First-principles data

Crystal; Symmetry; Theory; Remark; Result
CaZnSiO4·H2O; Cc; r2SCAN; signs depend on the cell's orientation; "electro-optic tensor element r33 0.31 pm/V; electro-optic tensor element r21 -0.29 pm/V; electro-optic tensor element r31 -0.22 pm/V; electro-optic tensor element r53 0.02 pm/V"
ordered Hf0.875Zr0.125O2; I-4m2; r2SCAN; signs depend on the cell's orientation; "electro-optic tensor element r51 0.20 pm/V; electro-optic tensor element r13 0.17 pm/V"
wurtzite AlN; P63mc; r2SCAN; signs depend on the cell's orientation; "electro-optic tensor element r33 2.39 pm/V; electro-optic tensor element r13 -0.77 pm/V; electro-optic tensor element r51 -0.53 pm/V"
AgZn2GaS4; I-42m; r2SCAN; signs depend on the cell's orientation; "electro-optic tensor element r41 2.27 pm/V; electro-optic tensor element r63 2.18 pm/V"